First-principles data

SiGe:N (F-43m, [N] = 1.5×10²¹ cm⁻³, 6.25% of the Si sublattice), ordered alloy, neutral dopants in a periodic supercell, undoped r2SCAN lattice parameters, without SOC; LAK on r²SCAN geometries (remark: not checked against measurements); shift of the valence band edge on doping (aligned at the host's cores) -0.102 eV; spectral weight kept by the valence band edge 88 %; share of the valence band edge on N 3.4 %; spin splitting of the valence band edge (minority minus majority) 0.009 eV
GaAs (F-43m) with C on 1.56% of the Ga sites (3.4×10²⁰ cm⁻³), periodic array of neutral dopants, at the undoped r2SCAN lattice, no spin-orbit coupling; LAK on r²SCAN geometries (remark: not checked against measurements); shift of the valence band edge on doping (aligned at the host's cores) -0.011 eV; spectral weight kept by the valence band edge 98 %; share of the valence band edge on C 0.2 %
heavily Nb-doped ZnO (P6₃mc) at a doping level of 8.8×10²⁰ cm⁻³ (2.08% of Zn replaced), periodic array of neutral dopants, at the undoped r2SCAN lattice, site symmetry m, no spin-orbit coupling; TASK on r²SCAN geometries (remark: not checked against measurements; another form is close in energy, and other methods may prefer it; dopant states pin the Fermi level, so the carrier count is an estimate); shift of the valence band edge on doping (aligned at the host's cores) -0.022 eV; spectral weight kept by the valence band edge 88 %; share of the valence band edge on Nb 0.1 %; spin splitting of the valence band edge (minority minus majority) 0.002 eV; shift of the conduction band edge on doping (aligned at the host's cores) -0.063 eV; spectral weight kept by the conduction band edge 98 %
SiGe (F-43m) with N replacing 1.56% of the Si atoms (3.7×10²⁰ cm⁻³), ordered alloy, neutral dopants in a periodic supercell, undoped r2SCAN lattice parameters, without SOC; LAK on r²SCAN geometries (remark: not checked against measurements); shift of the valence band edge on doping (aligned at the host's cores) -0.024 eV; spectral weight kept by the valence band edge 97 %; share of the valence band edge on N 0.8 %; shift of the conduction band edge on doping (aligned at the host's cores) 0.020 eV; spectral weight kept by the conduction band edge 83 %; share of the conduction band edge on N 1.6 %
heavily Ga-doped ZnO (P6₃mc) at a doping level of 5.9×10²⁰ cm⁻³ (1.39% of Zn replaced), periodic charge-neutral doping, pristine r2SCAN lattice constants, SOC not included; TASK on r²SCAN geometries (remark: not checked against measurements); shift of the valence band edge on doping (aligned at the host's cores) -0.022 eV; spectral weight kept by the valence band edge 97 %; share of the valence band edge on Ga 0.0 %; shift of the conduction band edge on doping (aligned at the host's cores) -0.069 eV; spectral weight kept by the conduction band edge 99 %; share of the conduction band edge on Ga 1.5 %
SiC (polytype 3C, space group F-43m, dopant Al, Si-site dopant occupancy 6.25%, concentration 3.0×10²¹ cm⁻³), periodic charge-neutral doping, pristine r2SCAN lattice constants, SOC not included; HSE06 on r²SCAN geometries (remark: not checked against measurements); shift of the valence band edge on doping (aligned at the host's cores) 0.236 eV; spectral weight kept by the valence band edge 92 %; share of the valence band edge on Al 3.2 %; shift of the conduction band edge on doping (aligned at the host's cores) 0.139 eV; spectral weight kept by the conduction band edge 99 %; share of the conduction band edge on Al 3.3 %
heavily F-doped ZnO (P6₃mc) at a doping level of 8.8×10²⁰ cm⁻³ (2.08% of O replaced), periodic charge-neutral doping, pristine r2SCAN lattice constants, SOC not included; HSE06 on r²SCAN geometries (remark: not checked against measurements); shift of the valence band edge on doping (aligned at the host's cores) -0.024 eV; spectral weight kept by the valence band edge 95 %; share of the valence band edge on F 0.1 %; shift of the conduction band edge on doping (aligned at the host's cores) -0.148 eV; spectral weight kept by the conduction band edge 99 %; share of the conduction band edge on F 0.5 %
heavily Hf-doped In2O3 (Ia-3) with 3.12% substitution on the In sublattice (9.5×10²⁰ cm⁻³), neutral dopants periodically arranged on sites of symmetry 2 with 6-fold oxygen coordination, undoped lattice constants from r2SCAN, SOC omitted; r2SCAN (remark: not checked against measurements; another form is close in energy, and other methods may prefer it); shift of the valence band edge on doping (aligned at the host's cores) -0.043 eV; spectral weight kept by the valence band edge 93 %; share of the valence band edge on Hf 0.1 %; shift of the conduction band edge on doping (aligned at the host's cores) 0.030 eV; spectral weight kept by the conduction band edge 99 %; share of the conduction band edge on Hf 0.8 %